Simulation summary

rev-vdW-DF2 gives a 4-atom bismuth cluster supported on β-Si₃N₄(10-10) bearing 4.5 NH₂ and 4.5 NH per square nanometre (lowest form found, unreacted with the surface) (remark: the same calculation in r2SCAN+rVV10 missed its lab check) an energy released per atom when isolated adatoms aggregate into the cluster (positive if exothermic) of 2.08 eV, an E_detach (one atom to an isolated adatom) of 3.06 eV, a per-atom atomization energy of the supported cluster, to free atoms and the bare surface of 2.42 eV and an energy required to break up into separate 2- and 2-atom clusters on the surface of 2.32 eV.

r2SCAN+rVV10 predicts that aluminum cluster (n = 5) on a bare RuAl(110) substrate (lowest form found, unreacted with the surface) (remark: this method missed its lab check; a larger cell may hold a lower, longer shape; the program warned about an electronic state; the slab's magnetism may be an artefact) has an energy released per atom when isolated adatoms aggregate into the cluster (positive if exothermic) of 0.02 eV, an E_detach (one atom to an isolated adatom) of 0.21 eV, an energy per atom relative to the bulk metal of -0.81 eV, a per-atom atomization energy of the supported cluster, to free atoms and the bare surface of 4.55 eV and an energy required to break up into separate 3- and 2-atom clusters on the surface of -0.12 eV.